First-principles data

a-Si–B–N–O (30 at.% Si, 42 at.% B, 19 at.% N and 9 at.% O, density 2.638 g/cm³) was studied in r2SCAN+rVV10 (remark: a learned potential made the glass), where its minimum thermal conductivity at 300 K (Cahill-Pohl model) equals 1.6 W/m·K, its Cahill-Pohl minimum thermal conductivity at high temperature equals 2.3 W/m·K, its v_L equals 9.47 km s⁻¹ and its transverse sound velocity equals 5.48 km s⁻¹.
a-AlSiOx (Al:Si = 58:42) was studied in r2SCAN+rVV10 (remark: a learned potential made the glass), where its minimum thermal conductivity at 300 K (Cahill-Pohl model) equals 1.3 W/m·K, its Cahill-Pohl minimum thermal conductivity at high temperature equals 1.6 W/m·K, its v_L equals 7.03 km s⁻¹ and its transverse sound velocity equals 4.04 km s⁻¹.
a-SiNaOx (Si:Na = 76:24) was studied in r2SCAN+rVV10 (remark: a learned potential made the glass; the cells have voids), where its minimum thermal conductivity at 300 K (Cahill-Pohl model) equals 0.99 W/m·K, its Cahill-Pohl minimum thermal conductivity at high temperature equals 1.1 W/m·K, its v_L equals 5.38 km s⁻¹ and its transverse sound velocity equals 3.27 km s⁻¹.
a-As–Te–S (14 at.% As, 54 at.% Te and 32 at.% S) was studied in r2SCAN+rVV10 (remark: a learned potential made the glass; its conductivities tend to be high), where its minimum thermal conductivity at 300 K (Cahill-Pohl model) equals 0.26 W/m·K, its Cahill-Pohl minimum thermal conductivity at high temperature equals 0.27 W/m·K, its v_L equals 2.30 km s⁻¹ and its transverse sound velocity equals 1.24 km s⁻¹.
Within r2SCAN+rVV10, amorphous Si94La6 oxynitride with 35% N (remark: a learned potential made the glass) is found to have a minimum thermal conductivity at 300 K (Cahill-Pohl model) of 1.2 W/m·K, a Cahill-Pohl minimum thermal conductivity at high temperature of 1.5 W/m·K, a v_L of 7.13 km s⁻¹ and a transverse sound velocity of 4.08 km s⁻¹.
amorphous Al92Sc8 oxide was studied in r2SCAN+rVV10 (remark: a learned potential made the glass), where its minimum thermal conductivity at 300 K (Cahill-Pohl model) equals 1.4 W/m·K, its Cahill-Pohl minimum thermal conductivity at high temperature equals 1.9 W/m·K, its v_L equals 7.97 km s⁻¹ and its transverse sound velocity equals 4.35 km s⁻¹.
a-LaZrAlHfOx (La:Zr:Al:Hf = 30:29:24:17) was studied in r2SCAN+rVV10 (remark: a learned potential made the glass), where its minimum thermal conductivity at 300 K (Cahill-Pohl model) equals 0.96 W/m·K, its Cahill-Pohl minimum thermal conductivity at high temperature equals 1.1 W/m·K, its v_L equals 5.34 km s⁻¹ and its transverse sound velocity equals 2.83 km s⁻¹.
Within r2SCAN+rVV10, a-BiAlTeOx (Bi:Al:Te = 13:8:79) (remark: a learned potential made the glass) is found to have a minimum thermal conductivity at 300 K (Cahill-Pohl model) of 0.56 W/m·K, a Cahill-Pohl minimum thermal conductivity at high temperature of 0.58 W/m·K, a v_L of 3.07 km s⁻¹ and a transverse sound velocity of 1.74 km s⁻¹.
Within r2SCAN+rVV10, a-Ge–Te–Se (18 at.% Ge, 32 at.% Te and 50 at.% Se) (remark: a learned potential made the glass; its conductivities tend to be high) is found to have a minimum thermal conductivity at 300 K (Cahill-Pohl model) of 0.24 W/m·K, a Cahill-Pohl minimum thermal conductivity at high temperature of 0.24 W/m·K, a v_L of 2.14 km s⁻¹ and a transverse sound velocity of 1.16 km s⁻¹.
a-Al-Si-B-Mg-O-N (cation ratio Al:Si:B:Mg = 38:31:16:15, N/(N+O) = 0.3) was studied in r2SCAN+rVV10 (remark: a learned potential made the glass), where its minimum thermal conductivity at 300 K (Cahill-Pohl model) equals 1.4 W/m·K, its Cahill-Pohl minimum thermal conductivity at high temperature equals 1.8 W/m·K, its v_L equals 7.70 km s⁻¹ and its transverse sound velocity equals 4.34 km s⁻¹.
Within r2SCAN+rVV10, a-TaTeOx (Ta:Te = 51:49) (remark: a learned potential made the glass) is found to have a minimum thermal conductivity at 300 K (Cahill-Pohl model) of 0.66 W/m·K, a Cahill-Pohl minimum thermal conductivity at high temperature of 0.69 W/m·K, a v_L of 3.49 km s⁻¹ and a transverse sound velocity of 2.01 km s⁻¹.
Within r2SCAN+rVV10, amorphous Al55Ca26Si19 oxide (remark: a learned potential made the glass) is found to have a minimum thermal conductivity at 300 K (Cahill-Pohl model) of 1.2 W/m·K, a Cahill-Pohl minimum thermal conductivity at high temperature of 1.4 W/m·K, a v_L of 6.45 km s⁻¹ and a transverse sound velocity of 3.62 km s⁻¹.